Computed values

At the r²SCAN level, FrCmO2 in P63/mmc shows a mean electron effective mass of 0.46 electron masses.
At the HSE06 level, MnSn2(BO3)2 in C2/m, no. 12 shows a sizes of the largest moments within atomic spheres (Mn) of 4.26 μB.
According to r²SCAN+rVV10, C10H16N2O4 in P2_1/c, no. 14 has a nearest neighbours (H–O) of 1.02 Å, a nearest neighbours (C–H) of 1.08 Å, a nearest neighbours (C–O) of 1.22 Å and a nearest neighbours (C–N) of 1.33 Å.
At the r²SCAN level, Ni2RuIr in Cm, no. 8 shows a reflectance (450 nm) of 72 %, a reflectance (550 nm) of 76 %, a reflectance (633 nm) of 77 % and a reflectance (650 nm) of 78 %.
According to r²SCAN+rVV10, Na3NdTb2Se6 in C2/m, no. 12 has an electron density of states mass of 1.3 m_e, an effective density of conduction states at 300 K of 3.6e+19 per cm³, a distance to the next conduction band of 0.37 eV, a hole mass of 0.93 m_e, a hole density of states mass of 1.7 m_e and an effective density of valence states at 300 K of 5.7e+19 per cm³.
According to r²SCAN, Zr4NiSn in P4/mcc has an electrons per atom (filled shells, Sn 5p) of 3.0 and a band centre from the Fermi level (filled shells, Sn 5p) of -2.85 eV.
According to r²SCAN, LaSc2ZrO in P4/mmm, no. 123 has a permittivity at 633 nm (ε1) of -5.1 and a permittivity at 633 nm (ε2) of 19.
At the r²SCAN shifted to the HSE06 gap level, ZnIrNbO6 in P4_2nm, no. 102 shows a theoretical onset above band gap of 0.09 eV, an onset of direct absorption at 10 per μm of 1.54 eV, a direct absorption at 589 nm of 22 per μm and an efficiency of an ideal solar cell 0.5 μm thick by direct absorption of 29.6 %.
At the r²SCAN+U level, MgCoMnO4 in P2/m shows a bulk over shear modulus of 1.74, a longitudinal sound speed of 7.34 km/s, a transverse sound speed of 4.19 km/s, a mean sound speed of 4.66 km/s, a Debye temperature of 634 K and a minimum lattice thermal conductivity of 1.8 W/(m K).
At the r²SCAN+rVV10 level, CsMgRuCl6 in P312, no. 149 shows a mean electron effective mass of 30.00 electron masses.
According to r²SCAN, BaRu4Ge4 in I4/m, no. 87 has a nearest neighbours (Ru–Ge) of 2.42 Å and a nearest neighbours (Ba–Ge) of 3.50 Å.
At the r²SCAN level, Nb2Mn3Co in R-3m shows a mean Bader charge (Nb) of 0.73 e, a mean Bader charge (Mn) of -0.21 e and a mean Bader charge (Co) of -0.85 e.